{"compound": "H2S/α-Al2O3(0001) adsorption system, fluorinated surface with 15.3 bridging fluorine atoms/nm²", "system": "coverage 0.73 per nm², intact", "method": "r2SCAN+rVV10", "shortest nonbonded distance from adsorbate S to surface F [Å]": 3.11, "largest change in S-H bond length on adsorption [Å]": 0.001}